Computed values

DFT (PBEsol) gives cubic Al$_4$Y$_3$LaO$_{12}$ [Im-3m] a calculated band gap E$_g$ of 3.0 eV. PET-MAD-S 1.6 (machine-learned potential) predicts that orthorhombic TaTiSi$_2$ [Immm] has a softest optical mode frequency at q = 0 (negative if unstable) of -44.03 cm-1. HSE06@PBE predicts that a sheet of SnBeS2 [Cm] (2 layers) (remark: doubtful) has an EA of 4.2 eV. DFT (PBE) predicts that phosphorus-site selenium ($\mathrm{Se_{P}}$) in cubic Ga$_4$SbP$_3$ [P-43m] (site fraction 1/12) has an a-axis length of 5.720 Å, an average bond length at the dopant site (4 nearest neighbors) of 2.613 Å and a relative change in volume per atom of 1.883 %. DFT (PBEsol) gives the (001) surface of HfTiO4 [C2/m] (7.2 Å film) an ionization potential of 6.2 eV. DFT (PBEsol) predicts that the (0 1 0) surface plane of monoclinic Bi$_2$Sb$_2$SeTe$_5$ [Cm] (slab thickness = 6.4 Å) has an average nearest-neighbor distance of 2.858 Å, an extent of the slab's atomic coordinates along the surface normal of 5.728 Å and a shortest interatomic distance d$_{min}$ of 2.572 Å. DFT (PBE) predicts that the (1 0 0) surface plane of tetragonal CuZrSiAs [P4/nmm] (slab thickness = 9.1 Å) (remark: doubtful: it includes the strain energy of another functional's geometry) has a surface energy γ of 1.6 J/m². DFT (PBE) gives the (1 0 0) surface plane of tetragonal SnZr$_2$SiO$_8$ [I-4m2] (slab thickness = 3.4 Å) an EA of 4.3 eV. HSE06@PBE predicts that a (110)-oriented film of gallium arsenide (approximately 10 Å thick, with Sb on the outermost As sites) has an EA of 3.9 eV. PET-OMat-S (machine-learned potential) gives Al substituting for Si (site 2 of 2) in 4H-SiC [P63mc] (1 in 16) a substitution energy E$_{sub}$ of 1.4 eV. r2SCAN meta-GGA gives vacancy-ordered double perovskite potassium hexachlorohafnate a volume of 28 Å3/atom. r2SCAN meta-GGA predicts that a neutral arsenic vacancy defect ($\mathrm{v_{As}}$) (site 1 of 4) in monoclinic Ga$_2$NAs [Cm] (32-atom supercell, referenced to the pure elements) has an E$_f$ of 2.2 eV.